First-principles data

* monoclinic Mg2Ni10As3P (C2, monoclinic), +3% biaxial strain in the (010) plane: DFT (PBEsol) D(E) averaged from about 0.4 eV below to about 0.4 eV above E_F 0.634 states/eV per atom, energy relative to the unstrained structure 14.24 meV atom⁻¹, average in-plane stress (tensile positive) 6.002 GPa
* tetragonal Ni6CoSi7 (nickel cobalt silicide) (P4/mmm, tetragonal), -1.5% biaxial strain in the (100) plane: DFT (PBEsol) D(E) averaged from about 0.4 eV below to about 0.4 eV above E_F 0.375 states/eV per atom, average in-plane stress (tensile positive) -0.633 GPa
* TaIrSi (Pnma): HSE06 hybrid DFT D(E) averaged from about 0.4 eV below to about 0.4 eV above E_F 0.174 states/eV per atom, G_Hill 147.4 GPa, polycrystalline Young's modulus (Hill) 377.3 GPa, Poisson's ratio from the Hill-averaged bulk and shear moduli 0.280, aggregate compressional wave velocity V_P 5.626 km s⁻¹, polycrystalline shear wave velocity 3.110 km s⁻¹
* La3Ni2S6 (I4/mmm), +2.4% biaxial strain in the (001) plane: r2SCAN meta-GGA D(E) averaged from about 0.4 eV below to about 0.4 eV above E_F 0.479 states/eV per atom, energy relative to the unstrained structure 14.04 meV atom⁻¹, average in-plane stress (tensile positive) 4.061 GPa
* Li2MgNi3H9 (P-3m1), +3% biaxial strain in the (0001) plane, other dimensions held: HSE06 hybrid DFT D(E) averaged from about 0.4 eV below to about 0.4 eV above E_F 0.113 states/eV per atom
* CoAu3In3Sn (Pmm2), spins alternating (001) planes: optPBE-vdW D(E) averaged from about 0.4 eV below to about 0.4 eV above E_F 0.556 states/eV per atom, maximum local spin moment 0.721 μB
* orthorhombic VNbO4 (vanadium niobium oxide) (Cmm2, orthorhombic), spins parallel: EV93 D(E) averaged from about 0.4 eV below to about 0.4 eV above E_F 0.486 states/eV per atom, DOS spin polarization near E_F 86.28 %, maximum local spin moment 1.605 μB
* tetragonal Cr-Co-Ni compound CrCo2Ni9 (P4/mmm, tetragonal): HISS D(E) averaged from about 0.4 eV below to about 0.4 eV above E_F 0.279 states/eV per atom, DOS spin polarization near E_F -24.55 %, maximum local spin moment 2.932 μB